Computed values

Compound  Space group  System  lab value  Functional  Remark  Result
CuPd2Zr (100) surface  I4/mmm  t_film = 5.9 Å  -  DFT-r2SCAN  -  vacuum work function 4.18 eV
KS2Ti  R3m  neutral K vacancy (V_K), 28-site supercell, all Δμ = 0 relative to the elemental phases  -  SevenNet-0 (machine-learned potential)  -  formation enthalpy 0.63 eV
As5Ga4In2Sb  Pm  Fe-on-Ga substitution (Fe_Ga) (site 1 of 4), substituted fraction x = 1/8  -  r²SCAN+rVV10  doubtful: the moment doesn't fit the electron count, so bands are partly filled on this k-mesh  net spin magnetisation per cell 4.331 μB; highest spin magnetic moment among all atomic sites 3.494 μB
As3Ca5  P63/mcm  Sr-on-Ca substitution (Sr_Ca) (14-fold site), substituted fraction x = 1/20  -  GAM  -  density of states N(E) averaged over approximately EF ± 0.4 eV 0.276 states/eV per atom
GeTe  -  sheet  -  DFT-HSE06  doubtful  electron affinity χ 3.39 eV
AuC2K  P4/mmm  -  -  DFT-PBEsol  -  elastic modulus C44 1.56 GPa; Poisson's ratio from the Hill-averaged bulk and shear moduli 0.287
tetragonal silver indium diselenide  -  Nb-on-In substitution (Nb_In), substituted fraction x = 1/8  -  DFT-PBEsol  doubtful: the moment doesn't fit the electron count, so bands are partly filled on this k-mesh  calculated HOMO-LUMO gap 0.000 eV
In4Ga2P3Sb3  P1  Ge substituting for In (site 2 of 2), 1 in 8  -  DFT-PBEsol  doubtful  substitution energy 0.82 eV
Co7Ti5  P-3m1  -  -  DFT-PBEsol  -  net spin moment 0.14 μB/atom
NbPb2  Fddd  -  -  PET-MAD-S 1.6 (machine-learned potential)  -  bulk modulus K 82 GPa
Ge3Si2Sn  Cmc21  -  -  DFT-r2SCAN  -  enthalpy of formation 0.08 eV/atom
ClI2Ti  Ama2  -  -  r²SCAN+rVV10  doubtful: the cell's symmetry or starting geometry may have kept it from a lower structure  lattice constant a 6.392 Å; b lattice parameter 6.991 Å; c lattice constant 11.92 Å
In2O5Sn  Cmcm  -  -  DFT-r2SCAN  doubtful  directional harmonic mean hole mass ⟨1/mh*⟩⁻¹ 1.156 mₑ
O4WZn2  C2/c  -  -  DFT-HSE06  -  enthalpy of formation -1.61 eV/atom
zircon-type ScAsO4  I41/amd  Si substituting for As, 25% Si  -  r²SCAN+rVV10  -  net spin magnetisation per cell 1 μB; highest spin magnetic moment among all atomic sites 0.196 μB
NbIrCuAl  F-43m  (110) surface, 4.3 Å film  -  DFT-HSE06  -  calculated band gap 0.00 eV
HfMgZnZr (110) surface  P4mm  t_film = 6.5 Å  -  EV93  -  calculated band gap 0.00 eV
Al9NbTi2  I4/mmm  neutral Ti vacancy (V_Ti), 48-site supercell, all Δμ = 0 relative to the elemental phases  -  r²SCAN+SOC  doubtful: it includes the strain energy of another functional's geometry  formation enthalpy 2.79 eV
Cu2ZnGeS2Te2  Fmm2  Bi substituting for Ge, 1 in 4  -  DFT-r2SCAN  -  substitution energy 0.46 eV
R-niobium(V) oxide (010) surface  -  t_film = 9.6 Å  Nb2O5 (phase not stated): ionisation energy 7.79 eV  N12  -  valence band maximum below the vacuum level 6.26 eV
SbSc2Te (110) surface  P4/mmm  t_film = 8.7 Å  -  r²SCAN+SOC  doubtful: it includes the strain energy of another functional's geometry  surface energy per unit area 0.47 J/m²
C15 Co2Ti  Fd-3m  As-on-Ti substitution (As_Ti), substituted fraction x = 1/8  -  PBEsol+SOC  -  density of states N(E) averaged over approximately EF ± 0.4 eV 1.460 states/eV per atom; net spin magnetisation per cell 9.246 μB; highest spin magnetic moment among all atomic sites 0.742 μB; magnitude of the largest atomic orbital magnetic moment 0.049 μB
SnTi5 (100) surface  Cmmm  t_film = 6.0 Å  -  DFT-HSE06  -  density of states N(E) averaged over approximately EF ± 0.2 eV 0.760 states/eV per atom
AlCu3Ti4  P4mm  -  -  r²SCAN+D3(BJ)-ATM  -  density of states N(E) averaged over approximately EF ± 0.4 eV 0.502 states/eV per atom